Computed values

Q: What does HSE06 on r2SCAN geometries give for a Zn atom (bonded to 4 O; 3.26 Å from the defect) at an O vacancy holding one H (charge -1; as H on metal; the missing O was bonded to 2 Ga and 1 Zn; nearest metals Ga at 1.6 Å, Zn at 1.7 Å, Ga at 2.1 Å, Ga at 3.1 Å and Zn at 3.5 Å) in amorphous InGaZnO4 quenched at 3 K/ps (remark: such values missed their lab check; a learned potential made the glass; it may ionize in a larger cell; metals trap two of the electrons, and in HSE06 such forms are almost never as stable as charge +1)?
A: The ⁶⁷Zn quadrupole coupling C_Q (eQV_zz/h) is -19.8 MHz.